Computed values

[MACE-MPA-0+D3(BJ) (machine-learned potential)] cubic ordered AlSb0.25P0.75 in P-43m, -1% uniaxial strain along [001]: lowest optical phonon at the zone centre (negative if imaginary) = 96.57 cm⁻¹
[PBE] trigonal Lu2AlN3 in P-3m1, at 3 GPa: lowest optical phonon at the zone centre (negative if imaginary) = 91.87 cm⁻¹
[MACE-MPA-0 (machine-learned potential)] ScInAl2N4 in Pm: lowest optical phonon at the zone centre (negative if imaginary) = 114.2 cm⁻¹
[SevenNet-l3i5 (machine-learned potential)] RuNi3Si8 in P4/mmm: lowest optical phonon at the zone centre (negative if imaginary) = 81.49 cm⁻¹
[PET-OMat-S (machine-learned potential)] hexagonal NbC in P-6m2, on the lattice of WC: lowest optical phonon at the zone centre (negative if imaginary) = 506.1 cm⁻¹
[PBE] trigonal Mg2CuPAs in P3m1: lowest optical phonon at the zone centre (negative if imaginary) = 109.7 cm⁻¹
[PET-OMat-S (machine-learned potential)] rhombohedral Ni3Cu3Si2 in R-3m: lowest optical phonon at the zone centre (negative if imaginary) = 50.56 cm⁻¹
[PET-OMat-S (machine-learned potential)] rhombohedral AuAgPb6 in R-3m: lowest optical phonon at the zone centre (negative if imaginary) = 11.66 cm⁻¹